LiAgAl2Se3Te in P1
functional: HSE06
remark: doubtful: it includes the strain energy of another functional's geometry
energy relative to the composition-weighted average of Li2Al2Se3Te and Ag2Al2Se3Te in their C2 forms: -2.469 meV per atom